formula; system; method; remark; isotropic ²⁹Si hyperfine coupling a [MHz]; axial ²⁹Si hyperfine coupling b (A∥ = a + 2b) [MHz]
sinoite (Si₂N₂O); O-site vacancy, charge -1, spin 1/2, about C1 symmetry, nucleus: Si with 3 N at 1.79 to 1.83 Å and 1 Si at 2.38 Å, 2.38 Å from the atom with the most spin; DD-PBE0 on HSE06 geometries; the isotropic part lacks core polarization; 0.73; -17.7
Si; pair made of Ga at a substitutional site and Sn at a substitutional site, charge 0, spin 1/2, about C3v symmetry, nucleus: Si with 4 Si at 2.35 to 2.36 Å, 3.87 Å from the atom with the most spin, mean of 3 alike; DD-PBE0 on HSE06 geometries; "probably depends on the cell's size; the isotropic part lacks core polarization"; -4.76; -3.74